First-principles data

| formula | space group | functional | alloy formation energy referenced to the P63/mmc phases of cobalt and palladium [meV/atom] |
|---|---|---|---|
| CoPd | Pmma, no. 51 | SevenNet-0 (machine-learned potential) | 78.89 |